Computed values

According to HSE06 on r²SCAN geometries, an H on metal at interstitial H (charge -1) in amorphous In-Ga-Zn oxide (In:Ga:Zn = 3:1:2) (remark: such values missed their lab check, which had only other elements; a learned potential made the glass; some sites aren't minima in HSE06; some sites include a lasting rearrangement of the glass; most sites probably have a lower form) has a mean absolute value of C_Q(H-2) over the 10 sites bonded to 1 In plus 1 Zn of 0.053 MHz and a mean magnitude of the nuclear quadrupole coupling constant C_Q of ²H over the 3 sites bonded to 2 Zn of 0.066 MHz.
According to r2SCAN, an H on metal at an O vacancy holding one H (charge -1; with two electrons trapped on metals) in amorphous Ga-Zn oxide (Ga:Zn = 2:1) (remark: such values missed their lab check, which had only other elements; a learned potential made the glass; some sites may ionize in a larger cell; some sites include a lasting rearrangement of the glass) has a site-averaged ²H NMR quadrupolar coupling magnitude C_Q (26 sites) of 0.071 MHz, a minimum magnitude of the ²H quadrupolar coupling constant C_Q over 26 sites of 0.035 MHz, a largest absolute ²H quadrupole coupling constant C_Q among 26 sites of 0.093 MHz, a variability (1 SD) in the magnitude of the ²H QCC (C_Q) across 26 sites of 0.017 MHz, a mean magnitude of the nuclear quadrupole coupling constant C_Q of ²H over the 5 sites bonded to 1 Ga of 0.075 MHz and a mean magnitude of the nuclear quadrupole coupling constant C_Q of ²H over the 8 sites bonded to 2 Ga of 0.074 MHz.